formula	symmetry	method	remark	formation enthalpy [eV/atom]
mu-Ta$_7$Ni$_6$	-	DFT (PBEsol)	-	-0.29
Sc$_2$Te$_3$ (scandium(III) telluride)	R-3c	DFT (PBEsol)	-	-1.19
Pt$_{10}$CuNi	P2/m	r2SCAN+rVV10	doubtful: it includes the strain energy of another functional's geometry	-0.01
Zn$_7$S$_2$Se$_2$Te$_3$	C2/m	r2SCAN meta-GGA	-	-0.41
Mg$_3$Cu$_4$Al	I4/mmm	SG4	-	-0.12
AlCu$_6$	C2/m	MACE-MPA-0 (machine-learned potential)	-	-0.08
Ag$_6$SbNbS$_8$	P-4m2	HSE06 hybrid DFT	-	-0.33
Cd$_5$ZnS$_4$Te$_2$	P3m1	DFT-LDA	-	-0.54